ZnTe [F-43m], P on Zn's site, charge +1, no free-carrier scattering, 1e20 defects/cm³; PBEsol (partly with r2SCAN force constants) + T-matrix and Boltzmann transport (remark: the same calculation in r2SCAN missed its lab check on dopants that give free carriers; from a small supercell, whose images affect the defect strongly); average inverse relaxation time for phonon-defect scattering at 0.5 THz (mass term only) 0.0073 ns⁻¹; average inverse relaxation time for phonon-defect scattering at 1 THz (mass term only) 0.19 ns⁻¹; average inverse relaxation time for phonon-defect scattering at 1.5 THz (mass term only) 2.8 ns⁻¹; average inverse relaxation time for phonon-defect scattering at 2 THz (mass term only) 7.1 ns⁻¹
beta-gallium sesquioxide [C2/m], Cr dopant on a Ga site, octahedral Ga site, charge +1, 2 unpaired electrons, no free-carrier scattering, 1e20 defects/cm³; r2SCAN + T-matrix and Boltzmann transport (remark: this method missed its lab check on dopants that give free carriers; leaves out scattering by the defect's spin or reorientation; the change in the bonds probably reaches beyond the atoms calculated; the longest shear waves are probably too slow); average inverse relaxation time for phonon-defect scattering at 1 THz (mass term only) 0.0051 ns⁻¹
zinc-blende Ge0.5Si0.5, Mg dopant on a Si site, ordered model, neutral, 2 unpaired electrons, 1e20 defects/cm³; PBEsol (partly with r2SCAN force constants) + T-matrix and Boltzmann transport (remark: the same calculation in r2SCAN missed its lab check; leaves out scattering by the defect's spin or reorientation; the change in the bonds probably reaches beyond the atoms calculated; rough, as its electronic state depends on the k-points; the real, disordered material conducts heat much less well); average inverse relaxation time for phonon-defect scattering at 0.5 THz (mass term only) 3.2e-05 ns⁻¹; average inverse relaxation time for phonon-defect scattering at 1 THz (mass term only) 0.00056 ns⁻¹; average inverse relaxation time for phonon-defect scattering at 1.5 THz (mass term only) 0.0033 ns⁻¹; average inverse relaxation time for phonon-defect scattering at 2 THz (mass term only) 0.017 ns⁻¹; average inverse relaxation time for phonon-defect scattering at 3 THz (mass term only) 0.19 ns⁻¹; average inverse relaxation time for phonon-defect scattering at 4 THz (mass term only) 0.15 ns⁻¹
rutile tin(IV) oxide [P42/mnm], C dopant on an O site, charge -1, 1 unpaired electron, no free-carrier scattering, 1e20 defects/cm³; HSE06 (partly with r2SCAN force constants) + T-matrix and Boltzmann transport (remark: the same calculation in r2SCAN missed its lab check on dopants that give free carriers; leaves out scattering by the defect's spin or reorientation); average inverse relaxation time for phonon-defect scattering at 1.5 THz (mass term only) 0.00076 ns⁻¹; average inverse relaxation time for phonon-defect scattering at 2 THz (mass term only) 0.0022 ns⁻¹; average inverse relaxation time for phonon-defect scattering at 3 THz (mass term only) 0.0089 ns⁻¹; average inverse relaxation time for phonon-defect scattering at 4 THz (mass term only) 0.034 ns⁻¹; average inverse relaxation time for phonon-defect scattering at 6 THz (mass term only) 0.61 ns⁻¹; average inverse relaxation time for phonon-defect scattering at 8 THz (mass term only) 9.9 ns⁻¹
monoclinic zirconium(IV) oxide [P21/c], Fe dopant on a Zr site, charge -1, 5 unpaired electrons, no free-carrier scattering, 1e20 defects/cm³; HSE06 (partly with r2SCAN force constants) + T-matrix and Boltzmann transport (remark: the same calculation in r2SCAN missed its lab check on dopants that give free carriers; leaves out scattering by the defect's spin or reorientation; the host's anharmonic force constants fit less well than usual); average inverse relaxation time for phonon-defect scattering at 1.5 THz (mass term only) 0.070 ns⁻¹; average inverse relaxation time for phonon-defect scattering at 2 THz (mass term only) 0.22 ns⁻¹; average inverse relaxation time for phonon-defect scattering at 3 THz (mass term only) 1.4 ns⁻¹; average inverse relaxation time for phonon-defect scattering at 4 THz (mass term only) 5.0 ns⁻¹; average inverse relaxation time for phonon-defect scattering at 6 THz (mass term only) 21 ns⁻¹; average inverse relaxation time for phonon-defect scattering at 8 THz (mass term only) 22 ns⁻¹
zinc-blende aluminium arsenide, Ta dopant on an Al site, charge +2, no free-carrier scattering, 1e20 defects/cm³; PBEsol (partly with r2SCAN force constants) + T-matrix and Boltzmann transport (remark: the same calculation in r2SCAN missed its lab check on dopants that give free carriers; from a small supercell, whose images affect the defect strongly); average inverse relaxation time for phonon-defect scattering at 0.5 THz (mass term only) 0.094 ns⁻¹; average inverse relaxation time for phonon-defect scattering at 1 THz (mass term only) 2.7 ns⁻¹; average inverse relaxation time for phonon-defect scattering at 1.5 THz (mass term only) 61 ns⁻¹; average inverse relaxation time for phonon-defect scattering at 2 THz (mass term only) 110 ns⁻¹; average inverse relaxation time for phonon-defect scattering at 3 THz (mass term only) 34 ns⁻¹; average inverse relaxation time for phonon-defect scattering at 4 THz (mass term only) 32 ns⁻¹
cubic carbon (C) [Fd-3m], substitutional Mo, charge +2, Mo relaxed off the site, no free-carrier scattering, 1e20 defects/cm³; HSE06 (partly with r2SCAN force constants) + T-matrix and Boltzmann transport (remark: the same calculation in r2SCAN missed its lab check on dopants that give free carriers; from a small supercell, whose images affect the defect strongly); average inverse relaxation time for phonon-defect scattering at 4 THz (mass term only) 3.1 ns⁻¹; average inverse relaxation time for phonon-defect scattering at 6 THz (mass term only) 35 ns⁻¹; average inverse relaxation time for phonon-defect scattering at 8 THz (mass term only) 540 ns⁻¹; average inverse relaxation time for phonon-defect scattering at 12 THz (mass term only) 150 ns⁻¹; average inverse relaxation time for phonon-defect scattering at 16 THz (mass term only) 67 ns⁻¹; average inverse relaxation time for phonon-defect scattering at 24 THz (mass term only) 75 ns⁻¹
ZnInGaO4 [R3m], Ca on Zn's site, ordered model, neutral, 1e20 defects/cm³; HSE06 (partly with r2SCAN force constants) + T-matrix and Boltzmann transport (remark: the same calculation in r2SCAN missed its lab check; the real, disordered material conducts heat much less well); average inverse relaxation time for phonon-defect scattering at 1.5 THz (mass term only) 0.070 ns⁻¹
4H-SiC [P63mc], W on C's site, 4H polytype, hexagonal (h) C site, charge +3, 1 unpaired electron, W relaxed off the site, like an interstitial beside a vacancy, no free-carrier scattering, 1e20 defects/cm³; r2SCAN + T-matrix and Boltzmann transport (remark: this method missed its lab check on dopants that give free carriers; leaves out scattering by the defect's spin or reorientation); average inverse relaxation time for phonon-defect scattering at 2 THz (mass term only) 4.3 ns⁻¹; average inverse relaxation time for phonon-defect scattering at 3 THz (mass term only) 52 ns⁻¹; average inverse relaxation time for phonon-defect scattering at 4 THz (mass term only) 700 ns⁻¹; average inverse relaxation time for phonon-defect scattering at 6 THz (mass term only) 140 ns⁻¹; average inverse relaxation time for phonon-defect scattering at 8 THz (mass term only) 64 ns⁻¹; average inverse relaxation time for phonon-defect scattering at 12 THz (mass term only) 79 ns⁻¹
w-aluminium nitride, Co dopant on an Al site, charge +1, 5 unpaired electrons, no free-carrier scattering, 1e20 defects/cm³; r2SCAN + T-matrix and Boltzmann transport (remark: this method missed its lab check on dopants that give free carriers; leaves out scattering by the defect's spin or reorientation); average inverse relaxation time for phonon-defect scattering at 2 THz (mass term only) 0.18 ns⁻¹; average inverse relaxation time for phonon-defect scattering at 3 THz (mass term only) 1.1 ns⁻¹; average inverse relaxation time for phonon-defect scattering at 4 THz (mass term only) 4.8 ns⁻¹; average inverse relaxation time for phonon-defect scattering at 6 THz (mass term only) 72 ns⁻¹; average inverse relaxation time for phonon-defect scattering at 8 THz (mass term only) 55 ns⁻¹; average inverse relaxation time for phonon-defect scattering at 12 THz (mass term only) 45 ns⁻¹
beta-trisilicon tetranitride, Zn dopant on a Si site, neutral, 2 unpaired electrons, 1e20 defects/cm³; HSE06 (partly with r2SCAN force constants) + T-matrix and Boltzmann transport (remark: the same calculation in r2SCAN missed its lab check; leaves out scattering by the defect's spin or reorientation; this method makes the pure crystal's conductivity far too high; the force constants are rough); average inverse relaxation time for phonon-defect scattering at 2 THz (mass term only) 0.25 ns⁻¹; average inverse relaxation time for phonon-defect scattering at 3 THz (mass term only) 2.0 ns⁻¹; average inverse relaxation time for phonon-defect scattering at 4 THz (mass term only) 5.9 ns⁻¹; average inverse relaxation time for phonon-defect scattering at 6 THz (mass term only) 58 ns⁻¹; average inverse relaxation time for phonon-defect scattering at 8 THz (mass term only) 64 ns⁻¹; average inverse relaxation time for phonon-defect scattering at 12 THz (mass term only) 44 ns⁻¹